Simulation summary

With r²SCAN+rVV10, we obtain for KGdMgTe3 (Cmcm) a hole mass (along a) of 0.37 m_e, a hole mass (along b) of 1.5 m_e and a hole mass (along c) of 2.2 m_e.
With r²SCAN+rVV10, we obtain for V2WSe4S2 (P3m1) a hole mass (in the ab plane) of 0.94 m_e and a hole mass (along c) of 14 m_e.
With r²SCAN+U, we obtain for CsHg2UI6 (R-3) a hole mass (in the ab plane) of 3.7 m_e and a hole mass (along c) of 3.2 m_e.
With r²SCAN+U, we obtain for Ca₃Ni₃(AsO₄)₄ (P2₁/c) a hole mass (at 12° from the normal to the ab plane) of 20 m_e and a hole mass (along b) of 22 m_e.